Computed values

[HSE06] orthorhombic LaInPo2 (Amm2), substitutional Tl on the In site, substituted fraction x = 1/6: calculated widest band gap in the vicinity of the Fermi level = 0.396 eV, calculated E_LUMO − E_HOMO = 0.396 eV
[r2SCAN] rhombohedral magnesium mercury zinc sulfide MgHg2ZnS4 (R3m), substitutional Ga on the Zn site, substituted fraction x = 1/4: calculated widest band gap in the vicinity of the Fermi level = 0.746 eV, calculated E_LUMO − E_HOMO = 0.000 eV
[r2SCAN] tetragonal B4PAsSb2 (I-42m), substitutional Te on the Sb site, substituted fraction x = 1/8: calculated widest band gap in the vicinity of the Fermi level = 0.811 eV, calculated E_LUMO − E_HOMO = 0.000 eV
[HSE06] Rb2PtH6 (Fm-3m): calculated widest band gap in the vicinity of the Fermi level = 5.060 eV, calculated E_LUMO − E_HOMO = 5.060 eV
[r2SCANh] monoclinic AlB2N3 (Pm), neutral missing N atom (site 2 of 6), 48-atom supercell: calculated widest band gap in the vicinity of the Fermi level = 1.699 eV, calculated E_LUMO − E_HOMO = 1.403 eV, net spin magnetisation per cell = 1 μ_B, largest atomic spin magnetic moment = 0.124 μ_B
[r2SCAN] tetragonal ordered AlP0.4Sb0.6 (I-4m2), neutral antisite Al on the Sb sublattice (site 2 of 2), 50-atom supercell: calculated widest band gap in the vicinity of the Fermi level = 0.370 eV, calculated E_LUMO − E_HOMO = 0.370 eV
[PBEsol] Li2BaCaP2 (P-3m1), neutral Ar interstitial, 54-atom cell: calculated widest band gap in the vicinity of the Fermi level = 0.595 eV, calculated E_LUMO − E_HOMO = 0.595 eV
[HSE06] Y3Sc2InN6 (C2/m), La substituting for Y (site 1 of 2), 1 in 9 (remark: doubtful: the cells may differ in a second way, such as a distortion that only some of them made, so their differences needn't come from the stated change): calculated widest band gap in the vicinity of the Fermi level = 1.679 eV, calculated E_LUMO − E_HOMO = 1.679 eV
[PBE0] monoclinic In3Ga2P2Sb3 (C2): calculated widest band gap in the vicinity of the Fermi level = 1.396 eV, calculated E_LUMO − E_HOMO = 1.396 eV
[HSE06+SOC] orthorhombic Cs2RbOCl (Cmcm), substitutional N on the O site, substituted fraction x = 1/6: calculated widest band gap in the vicinity of the Fermi level = 1.353 eV, calculated E_LUMO − E_HOMO = 1.353 eV, net spin magnetisation per cell = 1 μ_B, largest atomic spin magnetic moment = 0.589 μ_B, maximum absolute site-resolved orbital moment m_orb = 0.030 μ_B
[r2SCAN] MgInGaO4 (Imma), neutral In vacancy, 28-atom cell: calculated widest band gap in the vicinity of the Fermi level = 2.034 eV, calculated E_LUMO − E_HOMO = 0.000 eV
[PBEsol] tetragonal CaWO4 (calcium tungsten oxide) (I4_1/a), substitutional Ru on the Ca site, substituted fraction x = 1/8 (remark: doubtful): calculated widest band gap in the vicinity of the Fermi level = 0.708 eV